Formula & Symmetry & System & Theory & Result \\
\hline
Sc$_6$Ta$_2$C$_7$(100) slab & #225 & - & LDA & surface energy per unit area 1.70 J m⁻² \\
Li$_6$Ag$_4$Cd$_2$In$_7$AsSe$_4$S$_{16}$ & #82 & - & r2SCAN+rVV10 & net magnetization 0.00 μB/atom \\
Ti5O4 & I4/m & - & r²SCAN & ρ 5.40 g cm⁻³; formation energy with respect to competing phases 139 meV per atom; energy of cohesion 6.26 eV/atom; density of states at the Fermi energy 0.49 per eV per atom \\
ReAlSi & I41/amd & - & r²SCAN & ρ 9.93 g cm⁻³; energy of cohesion 5.74 eV/atom \\
V$_5$Mn$_2$Ru(201) slab & #123 & - & r²SCAN & surface energy per unit area 2.90 J m⁻² \\
Li$_3$Co$_3$TaO$_7$ & #146 & - & HSE & calculated minimum direct band gap 4.09 eV; ρ 6.20 g cm⁻³; formation energy with respect to competing phases 34 meV per atom \\
NbCu$_2$Au$_{15}$In$_2$ & #12 & - & HSE & E$_{form}$ -0.08 eV/atom \\
Tl$_2$Ta$_4$O$_{11}$ & #167 & point defect N$_{\mathrm{O}}$ & r2SCAN, against HSE06's band edges & dopant acceptor level above the VBM 0.79 eV; depth ΔE of the deepest defect level from the closer of E$_c$ and E$_v$ 0.79 eV \\